The neutral C_N defect in CsNiC2N2Br (space group I4/mmm) (28-atom supercell) was studied in PBEsol+DMFT, where its maximum dynamically screened moment of a d shell in the paramagnetic state equals 1.770 μ_B and its instantaneous d-shell moment (maximum over sites) equals 1.848 μ_B.
Within PBEsol+DMFT, V4N2PAs (space group P-6m2) is found to have a maximum dynamically screened moment of a d shell in the paramagnetic state of 0.308 μ_B and an instantaneous d-shell moment (maximum over sites) of 1.837 μ_B.